Simulation summary

tetragonal ZnMnS2 (I-42d, #122); HSE06 hybrid DFT; theoretical least direct gap 3.59 eV; density 3.64 g/cm³; energy above competing phases 9 meV/atom
Mg4SnW2O12 (R-3); HSE06 hybrid DFT; theoretical least direct gap 4.58 eV; theoretical band gap with spin-orbit coupling 4.44 eV